At the r2SCAN+rVV10 level, Cs2BaThSe4 (P2/m) shows a first-neighbor distance r(Th–Se) of 2.89 angstrom, a first-neighbor distance r(Ba–Se) of 3.22 angstrom and a first-neighbor distance r(Cs–Se) of 3.54 angstrom.
According to r2SCAN+U, Mg2Ti4O9 (P-3c1, no. 165) has a first-neighbor distance r(Ti–O) of 1.95 angstrom and a first-neighbor distance r(Mg–O) of 2.04 angstrom.
According to r²SCAN, NaInSnF6 (P4_2nm, no. 102) has a first-neighbor distance r(In–F) of 2.05 angstrom, a first-neighbor distance r(Na–F) of 2.22 angstrom and a first-neighbor distance r(Sn–F) of 2.24 angstrom.
According to r²SCAN, Tl3MgHg2F9 (P-3m1, no. 164) has a first-neighbor distance r(Mg–F) of 1.98 angstrom, a first-neighbor distance r(Hg–F) of 2.27 angstrom and a first-neighbor distance r(Tl–F) of 2.96 angstrom.
At the r²SCAN level, Cs2BaPuO6 (Fm-3m, no. 225) shows a first-neighbor distance r(Pu–O) of 1.97 angstrom, a first-neighbor distance r(Ba–O) of 2.65 angstrom and a first-neighbor distance r(Cs–O) of 3.28 angstrom.
According to r2SCAN+rVV10, Sr3AsN (C2/m, no. 12) has a first-neighbor distance r(Sr–N) of 2.42 angstrom and a first-neighbor distance r(Sr–As) of 3.31 angstrom.
According to r²SCAN, Ti8ON3 (C2/m, no. 12) has a first-neighbor distance r(Ti–N) of 2.09 angstrom and a first-neighbor distance r(Ti–O) of 2.12 angstrom.
According to r2SCAN+rVV10, RbNaIn2I8 (P-3) has a first-neighbor distance r(In–I) of 2.72 angstrom, a first-neighbor distance r(Na–I) of 3.13 angstrom and a first-neighbor distance r(Rb–I) of 4.26 angstrom.
According to r²SCAN, SrGeWO6 (P312, no. 149) has a first-neighbor distance r(Ge–O) of 1.90 angstrom, a first-neighbor distance r(W–O) of 1.92 angstrom and a first-neighbor distance r(Sr–O) of 2.55 angstrom.
According to r²SCAN, Ti5CuSn3 (P6_3/mcm, no. 193) has a first-neighbor distance r(Ti–Cu) of 2.59 angstrom, a first-neighbor distance r(Ti–Sn) of 2.78 angstrom and a Ti–Ti nearest-neighbor distance of 2.78 angstrom.
According to r²SCAN, YbNi4Au (F-43m, no. 216) has a Ni–Ni nearest-neighbor distance of 2.42 angstrom, a first-neighbor distance r(Ni–Au) of 2.86 angstrom and a first-neighbor distance r(Yb–Ni) of 2.86 angstrom.
According to r2SCAN+rVV10, LiICl4 (P21/c) has a first-neighbor distance r(Li–Cl) of 2.47 angstrom and a first-neighbor distance r(I–Cl) of 2.52 angstrom.